DFT results

Q: What does r2SCAN+rVV10 give for BeLiF₃ (space group #40)?
A: The D_calc is 1.85 g/cm^3, the E_hull (compound itself excluded from the hull) is 51 meV per atom and the E_coh is 5.00 eV atom⁻¹.

Task: estimate the DFT-r2SCAN result for IrLi (space group #187).
Answer: D_calc 12.48 g/cm^3, E_hull (compound itself excluded from the hull) 24 meV per atom, E_coh 4.61 eV atom⁻¹ and N(EF) 0.54 per eV per atom

Q: What does DFT-r2SCAN give for Ba₃CoC₃N₃ (space group #176)?
A: The D_calc is 4.43 g/cm^3, the E_hull (compound itself excluded from the hull) is -145 meV per atom and the E_coh is 5.54 eV atom⁻¹.

Q: What does DFT-r2SCAN give for YGa (space group Cmcm)?
A: The D_calc is 5.51 g/cm^3, the E_coh is 4.24 eV atom⁻¹ and the N(EF) is 0.53 per eV per atom.

Q: What does DFT-r2SCAN give for SnIn₇Ca (space group #42)?
A: The D_calc is 6.68 g/cm^3, the E_coh is 2.62 eV atom⁻¹ and the N(EF) is 0.47 per eV per atom.

Task: estimate the r2SCAN+rVV10 result for Rb2K2I (space group P-3m1).
Answer: D_calc 1.81 g/cm^3, E_coh 1.65 eV atom⁻¹ and N(EF) 0.503 per eV per atom

Measurements on GeTe (R3m) find a density of 6.2 g/cm³ (approximate).
Task: estimate the r2SCAN+D4 result for alpha-GeTe (space group #160).
Answer: D_calc 5.94 g/cm^3

Task: estimate the DFT-PBEsol result for OsReHf₂ (space group #225).
Answer: D_calc 18.05 g/cm^3 and N(EF) 0.77 per eV per atom

Q: What does DFT-r2SCAN give for PbAu₄ (space group #87)?
A: The D_calc is 16.63 g/cm^3, the E_hull (compound itself excluded from the hull) is 85 meV per atom and the N(EF) is 0.36 per eV per atom.

Measurements on GeAs2Te4 (R-3m) find a density of 6.26 g/cm³ (trigonal, X-ray density).
Q: What does optB86b-vdW give for GeAs2Te4 (space group R-3m)?
A: The D_calc is 6.24 g/cm^3.

Q: What does DFT-PBEsol give for ThBeSi (space group I41md)?
A: The D_calc is 8.00 g/cm^3 and the N(EF) is 0.09 per eV per atom.

Task: estimate the r2SCAN+rVV10 result for BaAl2SeI6 (space group P1).
Answer: D_calc 4.12 g/cm^3 and E_coh 3.29 eV atom⁻¹

In experiments on Al3Ti (tetragonal, I4/mmm), the density is 3.37 g/cm³.
Q: What does DFT-r2SCAN give for Al₃Ti (space group #139)?
A: The D_calc is 3.43 g/cm^3, the E_hull (compound itself excluded from the hull) is -67 meV per atom, the E_coh is 4.30 eV atom⁻¹ and the N(EF) is 0.31 per eV per atom.

Q: What does DFT-PBEsol give for Ba2PtCu (space group P63/mmc)?
A: The D_calc is 6.35 g/cm^3 and the N(EF) is 1.12 per eV per atom.

Task: estimate the vdW-DF-cx result for BaNa₂TeCl₂ (space group #164).
Answer: D_calc 3.33 g/cm^3

Task: estimate the rev-vdW-DF2 result for NbOBr₂ (space group #2).
Answer: D_calc 4.85 g/cm^3

Task: estimate the rev-vdW-DF2 result for SnAs2S (space group Pmn21).
Answer: D_calc 5.24 g/cm^3

Q: What does DFT-r2SCAN give for PdSr₂C₃ (space group #123)?
A: The D_calc is 5.12 g/cm^3, the E_hull (compound itself excluded from the hull) is 170 meV per atom, the E_coh is 5.20 eV atom⁻¹ and the N(EF) is 0.23 per eV per atom.

Q: What does DFT-r2SCAN give for ZnPt₂Ge₃ (space group #115)?
A: The D_calc is 10.49 g/cm^3, the E_hull (compound itself excluded from the hull) is 10 meV per atom and the N(EF) is 0.28 per eV per atom.

Q: What does DFT-r2SCAN give for MoGeSi (space group Cmcm)?
A: The D_calc is 7.64 g/cm^3, the E_hull (compound itself excluded from the hull) is 63 meV per atom and the N(EF) is 0.08 per eV per atom.

Task: estimate the DFT-r2SCAN result for ZnBaLi₈ (space group #166).
Answer: D_calc 1.76 g/cm^3, E_coh 1.60 eV atom⁻¹ and N(EF) 0.577 per eV per atom

Q: What does DFT-r2SCAN give for InYbLaH₂ (space group #107)?
A: The D_calc is 7.24 g/cm^3, the E_hull (compound itself excluded from the hull) is 1 meV per atom, the E_coh is 3.30 eV atom⁻¹ and the N(EF) is 0.67 per eV per atom.

Q: What does DFT-r2SCAN give for Pt₃Li₅Sb₃ (space group #194)?
A: The D_calc is 8.42 g/cm^3, the E_hull (compound itself excluded from the hull) is 12 meV per atom, the E_coh is 3.67 eV atom⁻¹ and the N(EF) is 0.22 per eV per atom.

Task: estimate the optB88-vdW result for Hg₂SCN (space group #12).
Answer: D_calc 6.63 g/cm^3

Task: estimate the r2SCAN+rVV10 result for CuCs₂HCl₆ (space group #139).
Answer: D_calc 3.45 g/cm^3, E_hull (compound itself excluded from the hull) -8 meV per atom and E_coh 2.98 eV atom⁻¹

Q: What does r2SCAN+rVV10 give for Ac2Ir2I (space group P63/mmc)?
A: The D_calc is 10.41 g/cm^3, the E_hull (compound itself excluded from the hull) is -30 meV per atom, the E_coh is 5.93 eV atom⁻¹ and the N(EF) is 0.80 per eV per atom.

Q: What does r2SCAN+rVV10 give for BaS₂H₂ (space group #11)?
A: The D_calc is 2.96 g/cm^3 and the E_coh is 3.72 eV atom⁻¹.

Q: What does DFT-PBEsol give for SnSm₃C (space group #221)?
A: The D_calc is 7.93 g/cm^3 and the N(EF) is 0.39 per eV per atom.

Task: estimate the DFT-r2SCAN result for ScCsO₂ (space group #194).
Answer: D_calc 5.40 g/cm^3, E_hull (compound itself excluded from the hull) 118 meV per atom and E_coh 5.40 eV atom⁻¹

Task: estimate the r2SCAN+rVV10 result for Ga₂TlAsSe₆ (space group #1).
Answer: D_calc 5.56 g/cm^3, E_hull (compound itself excluded from the hull) 37 meV per atom and E_coh 3.21 eV atom⁻¹

Task: estimate the DFT-r2SCAN result for LuSeF (space group #129).
Answer: D_calc 8.99 g/cm^3, E_hull (compound itself excluded from the hull) 77 meV per atom and E_coh 5.62 eV atom⁻¹

Q: What does DFT-r2SCAN give for NaIr3O9 (space group P-3m1)?
A: The D_calc is 7.61 g/cm^3, the E_hull (compound itself excluded from the hull) is 260 meV per atom, the E_coh is 4.33 eV atom⁻¹ and the N(EF) is 0.32 per eV per atom.